DFT results

| compound | case | functional | remark | barrier to diffuse 10 Å from its lowest-energy site [eV] |
|---|---|---|---|---|
| Rh_i in amorphous Ta2O5 | charge 0, mean over cells | r2SCAN | not checked against measurements; a learned potential made the glass | 1.25 |
| an extra Mo atom in amorphous ZnSnO3 | charge +5, mean over cells | r2SCAN+rVV10 on r2SCAN geometries | not checked against measurements; a learned potential made the glass; charge or spin leaves the guest in some cells; a saddle is unconfirmed; a lower path may be missing | 7.75 |